Calculated properties

formula & space group & system & method & remark & result \\
\hline
interstitial H near the interface of SiO2 on the polar faces of 4H-SiC & - & 1.2 Å into the amorphous SiO2 from interface 1, the Si face, (0001), of 4H-SiC against SiO2, bonded to 1 C at charge +2, bonded to 1 Si at charge -1, Fermi level at the VBM of 4H-SiC, against H2 molecules & r²SCAN & one site in one model; not checked against measurements & defect formation energy in charge state +1 -1.83 eV; defect formation energy in charge state 0 -0.64 eV \\
single gas-phase pair of neutral La and Tl atoms & - & state: lowest found, ratio: interaction energy / unscreened nuclear repulsion energy & scalar-relativistic r2SCAN & not checked against measurements; r2SCAN's free La atom has a configuration that isn't the lowest in CCSD(T); lacks spin-orbit coupling, which matters here & screening function χ at an internuclear separation of 2 Å 0.000217; screening function χ at an internuclear separation of 2.2 Å 9.18e-05; screening function χ at an internuclear separation of 2.4 Å 1.79e-05; screening function χ at an internuclear separation of 2.6 Å -3.06e-05; screening function χ at an internuclear separation of 2.8 Å -5.81e-05 \\
a 4-layer stack of WS2 in AbA CaC AbA BcB stacking & - & sites lettered from the bottom, anions in capitals & LDA & not checked against measurements & calculated band gap Eg 1.0 eV \\
amorphous In-Zn mixed oxide with a molar In-to-Zn ratio of 5:1 & - & O atom (bonded to 3 In and 1 Zn; 2.80 Å from the defect) at an O vacancy holding two H (charge 0; as two H on metals; the missing O was bonded to 3 In; nearest metals In at 2.0 Å, In at 2.1 Å, In at 2.3 Å, In at 2.8 Å and In at 3.3 Å) & r²SCAN & not checked against measurements; a learned potential made the glass; with the core hole its sign may differ & O 1s BE shift (initial state only) vs. mean O BE of the defect-free film 0.11 eV; change in the atom's initial-state O 1s binding energy on introducing the defect 0.14 eV \\
gas-phase reaction Al(CH3CH(CH3)O)(N(CH3)2)2 → AlH(CH3CH(CH3)O)(N(CH3)2) + CH3NCH2 & - & - & ωB97M-V//PBE0-D3(BJ) in PySCF & this method missed its lab check on main-group barriers & enthalpy of activation at 298 K for a single step 178.4 kJ mol⁻¹ \\
gas-phase silylation Ru(dmpd)2 + SiH4 → Ru(SiH3)(dmpd) + Hdmpd & - & Hdmpd: 2,4-dimethyl-1,3-pentadiene, dmpd: 2,4-dimethylpentadienyl & r2SCAN-D4//ωB97X-D3(BJ) & not checked against measurements & ΔH of reaction at 298 K 190.3 kJ mol⁻¹ \\
SiH2Cl* on NbSi2(10-12) (Si-terminated) with 5.2 I per nm² pre-adsorbed & - & 1.53 nm² of surface per periodic cell & rev-vdW-DF2 & - & Bader net charge Q_ads -0.08 e; ΔΦ_ads 0.17 eV; largest harmonic frequency of the adsorbed species 2151 cm-1 \\
AlCl3/m-ZrO2(-111) (clean surface) & - & coverage 0.75 per nm², reacted: split into AlCl2 (on O and Zr) and Cl (on Zr), 1 Al-Cl bond opened & ωB97M-V//r2SCAN+rVV10 & not checked against measurements; counts from the monomer, though the vapour can be largely dimers; other products may be lower & ΔE_ads, reactive, from the gas phase (exothermic < 0) -3.70 eV \\
the reaction Al(CH3CH(CH2)CH3)(Me-amd)* → Al(Me-amd)* + CH3CH(CH2)CH3* on Al/Ni-terminated NiAl(110) & - & Me-amd: N,N'-dimethylacetamidinate & harmonic transition-state theory on rev-vdW-DF2 & this method missed its lab check on barriers & log10 k_fwd (s⁻¹) at 200 °C 4.8; log10 k_fwd (s⁻¹) at 300 °C 6.3; log10 k_fwd (s⁻¹) at 400 °C 7.4; log10 of the site-normalized backward rate constant in s⁻¹ at unit coverages, 300 °C 10.6 \\
the gas-phase dissociative electron attachment e⁻ + MoOFCl → MoFCl⁻ + O & - & - & ωB97M-V//ωB97X-D3(BJ) & not checked against measurements & reaction threshold energy from thermochemistry at 0 K 4.75 eV \\
InGaZnO4 (amorphous, quench rate = 270 K/ps) & - & Ga atom (bonded to 4 O; 2.73 Å from the defect) at interstitial H (charge -1; as H on metal; nearest metals Zn at 1.7 Å, In at 2.0 Å, Zn at 2.1 Å, Ga at 2.7 Å and Ga at 3.4 Å) & r²SCAN & such values missed their lab check; a learned potential made the glass; usually not the lowest form at this charge & gallium-71 quadrupolar coupling C_Q -20.3 MHz; ηQ 0.60 \\
Ge & Fd-3m & under a constant hydrostatic tension of 2 GPa, in tension along [100], other stresses relaxed, stress and strain counted from the hydrostatic state & r²SCAN & on a coarse k-mesh that may miss the band edges & band-gap energy at the highest point of the r2SCAN stress–strain curve 0.00 eV \\